Calculated properties

Task: estimate the PBE result for a 2D form of MoS2 (uniaxial strain ε_xx = +3%, x ∥ shortest lattice vector).
Answer: CBM depth below vacuum 4.5 eV

Q: What does HSE06@PBE give for a 2D form of Ge2SSe?
A: The CBM depth below vacuum is 3.1 eV.

Task: estimate the revPBE result for a sheet of BiNbS2Se2 (+3% biaxial strain in its plane) (remark: doubtful).
Answer: CBM depth below vacuum 5.0 eV

Task: estimate the LAK result for a 2D form of GeSSe (in the unit cell of SnSSe) (remark: doubtful).
Answer: CBM depth below vacuum 5.7 eV

Task: estimate the PW91 result for a 2D form of SnS2 (biaxially strained in plane by +3%).
Answer: CBM depth below vacuum 5.5 eV

Q: What does r2SCAN give for a sheet of H2MnO2 (-1% biaxial strain in its plane)?
A: The CBM depth below vacuum is 1.2 eV.

Q: What does PBEsol give for a sheet of W2Se3S (remark: doubtful)?
A: The CBM depth below vacuum is 3.7 eV.

Q: What does PBEsol give for a 2D form of BP?
A: The CBM depth below vacuum is 4.3 eV.

Q: What does HSE06@PBE give for a sheet of As2Te3?
A: The CBM depth below vacuum is 3.4 eV.

Task: estimate the LDA result for a 2D form of WSe2.
Answer: CBM depth below vacuum 3.7 eV

Q: What does BLYP give for a sheet of VSSe (+1% biaxial strain in its plane) (remark: doubtful)?
A: The CBM depth below vacuum is 5.5 eV.

Q: What does HSE06 give for a sheet of Sb2STe2 (-0.75% biaxial strain in its plane) (remark: doubtful)?
A: The CBM depth below vacuum is 3.8 eV.